Calculated properties

crystal	space group	theory	magnetization M [μB/atom]
MnFeHfGe₂	I4̄m2, no. 119	HSE	1.18
Fe₆CoNi₅	P2/m, no. 10	r²SCAN	1.79